DFT results

r²SCAN predicts that Ru2WO6 (P-421m) has a formation enthalpy of -1.6 eV/atom.
r²SCAN gives the titanium silicide Ti2Si5 (P-4m2, #115) a net magnetic moment μ of 0.0 Bohr magnetons per atom.
r²SCAN predicts that VMgSiO4 (Pnma, #62) has a ρ_calc of 3.75 g/cm³, a decomposition energy (negative if stable) of 11 meV per atom and an energy of cohesion of 6.04 eV/atom.
HSE06 gives lithium pertechnetate (P-1, #2) a calculated band gap E_g of 4.8 eV.
G₀W₀@r2SCAN (with r2SCAN's spin-orbit coupling added) predicts that the rubidium magnesium tin telluride Rb2MgSnTe4 (I-42m, #121) has a calculated E_g^dir (G0W0+SOC) of 2.50 eV and a calculated E_g,dir − E_g (G0W0+SOC) of 0.39 eV.
r²SCAN predicts that spinel copper thiochromite(310) surface has a surface energy γ of 0.9 J/m^2.
r²SCAN predicts that AlInMnCrTi4(11-26) surface (R3m, #160) has a surface energy γ of 2.0 J/m^2.
r²SCAN predicts that MnSe (P63mc) has a bulk modulus of 52 GPa.
r²SCAN predicts that Si3O4N2H2 (I-42m) has a net magnetic moment μ of 0.0 Bohr magnetons per atom.
PET-MAD, by classical dynamics predicts that LiSi3N4 (Cmc21) (temperature: 1600) has a linear thermal expansivity α averaged over 300–1600 K in MD with a foundation potential of 8.4 10⁻⁶/K.
r²SCAN predicts that the Mn-Ni-Ir-Ga compound Mn4NiIr2Ga (I-4m2, #119) has an average volume per atom of 13 Å3/atom.
Experimentally, Ge3N4 (phase not stated) has a formation enthalpy of -61.9 kJ/mol, or -0.0917 eV/atom (298 K). r²SCAN predicts that trigermanium tetranitride (Imma, #74) has a formation enthalpy of 0.0 eV/atom.